Simulation summary

Calculations on SiH3SiHSiH3 adsorbed on Si-terminated IrSi(011) (axes b < a < c) precovered with 8.9 Cl per nm² (1.57 nm² cell) with RPBE//rev-vdW-DF2 (remark: the same calculation in rev-vdW-DF2 missed its lab check on clean surfaces; the layer rearranges into a higher form than its reference, and a lower one may exist) yield a formation energy ΔEf with respect to gaseous SiH₄ and H₂ of 1.61 eV.
With HSE06 (partly with r2SCAN force constants) + T-matrix and Boltzmann transport, we obtain for Zr on the Ga site (Zr_Ga) in ZnInGaO₄ in R3m (ordered model, charge +1, no free-carrier scattering, 1e20 defects/cm³) (remark: the same calculation in r2SCAN missed its lab check on dopants that give free carriers; the defect's scattering is probably a little low; the real, disordered material conducts heat much less well) a lattice thermal conductivity along the c axis at 300 K of 17.2 W/m-K.
Calculations on an In atom (neighbours O at 2.06, 2.12, 2.18, 2.31 and 2.63 Å; H at 1.76 Å; nearest metal Ga at 3.12 Å; 1.76 Å from the defect) at an O vacancy with two H 2.2 and 4.7 Å away (charge +2; as one H on metal and a hydroxyl; the missing O was bonded to 2 In, 1 Ga and 1 Zn; the metals nearest to the vacant site are Zn at 2.0 Å, Ga at 2.1 Å, In at 2.5 Å, In at 2.9 Å and Ga at 3.2 Å) in amorphous In-Ga-Zn oxide (In:Ga:Zn = 1:2:1) with LAK ΔSCF on r2SCAN geometries (remark: not checked against measurements; a learned potential made the glass; without the cell's charged background, about 0.2 eV higher per unit of positive charge) yield an In 3d chemical shift in binding energy, referenced to the average of all In sites in the defect-free film of 0.08 eV.
Calculations on a C atom (in CH3; bonded to 3 H, and to 3 Mo of the surface) of reacted ZnMe2 (split into CH3Zn (on Mo) and CH3 (on Mo)) on clean Mo(110) surface (coverage 0.89 per nm²) with RPBE ΔSCF on r2SCAN+rVV10 geometries (remark: not checked against measurements; other products may be lower) yield a ΔBE C 1s + φ (ref. C bonded to 3 H and Zn in gaseous ZnMe2, φ of the adsorbate-free surface) of -0.86 eV.
With HSE06, we obtain for Fe on the Bi site (Fe_Bi) in rhombohedral Bi₂Te₃ (with the pure elements as reservoirs) (remark: a hybrid suits this metal reservoir poorly; not checked against measurements) a formation energy ΔEf with the Fermi level at the center of the bandgap of -0.01 eV, an equilibrium charge state for a mid-gap Fermi level of -1 e and a formation energy at the VBM for charge state -1 of 0.42 eV.
Calculations on a surface O atom (bonded to 3 Hf, and to Zr of the adsorbate; 1.2 Å below the adsorbate-free surface's top heavy atom) beside the adsorbed product of the step O-Zr(C5H5)(NMe2)2* + H2O → O-Zr(C5H5)(NMe2)(OH)* + HNMe2 (earlier: ZrCp(NMe2)3 binds at O-H and loses NMe2 as HNMe2) on OH-terminated m-HfO₂(-111) (terminal OH: 2.3 nm⁻², bridging OH: 2.3 nm⁻²) (coverage 0.76 per nm²) with r2SCAN on r2SCAN+rVV10 geometries (remark: the product may have lower forms) yield a Q_Bader of O (ground state) of -1.35 e and an atoms-in-molecules (AIM) charge on O with the core vacancy present and its charge counted of -0.83 e.
With r2SCAN+rVV10, we obtain for the reaction Si-CH3 + CH3OH → Si-OCH3 + CH4 of one molecule with one Si-CH3 bond in organosilicate glass (SiCOH) with one methyl group to three Si (modelled as Si30C10O55H30) (at one 1.83 Å bond picked for a low transition state, with the attacked Si bonded to 3 O and 1 C, and the leaving C to 3 H and 1 Si at angles of 108°, 112° and 113° to the bond) (remark: this method missed its lab check on reaction energies; the glass is a bond-switching model) a reaction free energy ΔG (T = 25 °C, p = 1 bar for each gas, byproduct desorbed into the gas) of -1.22 eV, a reaction free energy ΔG (T = 400 °C, p = 1 bar for each gas, byproduct desorbed into the gas) of -1.11 eV and a reaction free energy ΔG (T = 900 °C, p = 1 bar for each gas, byproduct desorbed into the gas) of -0.95 eV.
With PBEsol, we obtain for polar Pca2₁ ZrO₂ containing Ga on 6.25% of cation sites together with compensating O-site vacancies on 1.56% of O sites ((111) film at 0% biaxial strain, one quasi-random Zr30Ga2O63 cell, uniform polarization reversal with the polar and spacer layers swapping roles) (remark: not checked against measurements) a polarisation switching barrier of 30.0 meV per formula unit, an energy difference between the reversed and initial states at fixed dopant positions of 21.0 meV per formula unit and a spontaneous polarization Ps (half the switched charge along c) of 44.7 μC/cm2.